uncovered (111) face of platinum, C atom (in C5MoO5; bonded to O and Mo) of reacted Mo(CO)6 (split into C5MoO5 (on Pt) and CO (on Pt)), adsorption density 0.94 nm⁻²; r²SCAN+rVV10 (remark: other products may be lower); bond length C-O 1.13 Å; bond length C-Mo 2.06 Å; height above the adsorbate-free surface's top heavy atom 4.2 Å
ordered Hf0.5Zr0.5O2 in Pc, carbon substituting for oxygen neighboring lanthanum substituting for hafnium (C_O–La_Hf), polar o-phase, alternating Hf/Zr (001) layers, q = -1, 4-coordinate O site, defect point group C1; r2SCAN; bond length C-O (at the defect) 1.552 Å; net spin moment 0 μB
uncovered (110) face of tantalum, C atom (bonded to O and 2 C, and to 2 Ta of the surface) of intact adsorbed acetylacetone (enol), adsorption density 0.81 nm⁻²; r²SCAN+rVV10; bond length C-O 1.47 Å; shortest bond length C-C 1.48 Å; longest bond length C-C 1.51 Å; shortest bond length C-Ta (to the surface) 2.30 Å; longest bond length C-Ta (to the surface) 2.55 Å; height above the adsorbate-free surface's top heavy atom 1.9 Å
bare Ru(0001), C atom (bonded to O and 3 C; one of 4 alike) of intact adsorbed Hf(OtBu)4, coverage 0.63 per nm²; r²SCAN+rVV10; bond length C-O 1.44 Å; shortest bond length C-C 1.52 Å; longest bond length C-C 1.53 Å; height above the adsorbate-free surface's top heavy atom 3.2 Å
uncovered (111) face of aluminum, C atom (in CO; bonded to O, and to Al of the surface) of the adsorbed product of the step CCTBA → CO* + C11H10Co2O5* (CCTBA dissociates at its Co-C bond), adsorption density 0.91 nm⁻²; r²SCAN+rVV10 (remark: the product may have lower forms); bond length C-O 1.14 Å; bond length C-Al (to the surface) 2.01 Å; height above the adsorbate-free surface's top heavy atom 2.0 Å
pristine (001) facet of m-HfO2, C atom (bonded to O and Mo, and to O of the surface) of intact adsorbed Mo(CO)6, adsorption density 0.95 nm⁻²; r²SCAN+rVV10 (remark: the surface is metastable, as it has a lower form; a bond of the surface opens); bond length C-O 1.37 Å; bond length C-Mo 2.19 Å; bond length C-O (to the surface) 1.27 Å; height above the adsorbate-free surface's top heavy atom 1.0 Å
clean rutile-TiO2(110) slab, C atom (in C5H7O2; bonded to O and 2 C; one of 2 alike) of reacted acetylacetone (enol) (split into C5H7O2 (on Ti) and H (on O)), adsorption density 0.87 nm⁻²; r²SCAN+rVV10 (remark: other products may be lower); bond length C-O 1.28 Å; shortest bond length C-C 1.40 Å; longest bond length C-C 1.49 Å; height above the adsorbate-free surface's top heavy atom 1.7 Å
β-gallium oxide in C2/m, carbon substituting for oxygen neighboring zinc substituting for gallium (C_O–Zn_Ga), charge state 0, 3-fold coordinated O site and 4-fold coordinated Ga site, C1 symmetry; PBEsol at r²SCAN's lattice; bond length C-O (at the defect) 1.460 Å
uncovered (111) face of iridium, C atom (in C2CoNO3; bonded to O and Co, and to Ir of the surface) of reacted Co(CO)3(NO) (split into C2CoNO3 (on Ir) and CO (on Ir)), adsorption density 0.98 nm⁻²; r²SCAN+rVV10 (remark: other products may be lower); bond length C-O 1.17 Å; bond length C-Co 1.91 Å; bond length C-Ir (to the surface) 1.99 Å; height above the adsorbate-free surface's top heavy atom 2.1 Å